DFT results

We ran r2SCAN on the (112) surface of La5Al2 (space group Ibam) and found that its surface energy per unit area is 0.82 J m-2.
When the (0001) surface of SrCuBi (space group P63/mmc) is calculated with r2SCAN, the surface energy per unit area is 0.84 J m-2.